1. O-vacancy–S complex near the interface of SiO2 on the basal polar faces of 4H-SiC, depth 0.7 Å in a-SiO2 from interface 2, on C-face 4H-SiC (000-1): HSE06 hybrid DFT (remark: one site in one model; this method missed its lab check) isotropic S-33 hyperfine coupling constant of the atom with the largest spin density, charge state +1 24.3 MHz
2. SiF4 adsorbed on Si0.5Ge0.5(100), with OH on each dimer's Si and H on its Ge, on alternate sides of the row, coverage 0.82 per nm², intact: r2SCAN+rVV10 (remark: one random arrangement of the alloy) shortest H-bond distance r(H···F), surface O-H donor 2.11 Å, largest Δd(Si-F) on adsorption 0.021 Å
3. fluorinated anatase TiO2(101), with 5.2 terminal F and 5.2 bridging F per nm², I atom (in H2ISi; bonded to Si) of reacted SiH2I2 (split into FH2ISi (with F from the slab, with no bond to the surface) and I (on Ti)), adsorbate coverage of 0.86 per nm²: r2SCAN+rVV10 (remark: other products may be lower) internuclear distance of the iodine-silicon bond 2.43 Å, vertical offset Δz from the highest non-H atom of the pre-adsorption surface 2.0 Å
4. Ge on Si's site near the interface of SiO2 on Si0.5Ge0.5(001) strained to Si, interface 1, depth 3.0 Å into a-SiO2, 4 oxygen neighbors: TASK (remark: one site in one model; shallow levels aren't counted) lowest-energy charge state over the entire Si0.5Ge0.5 bandgap 0.00 e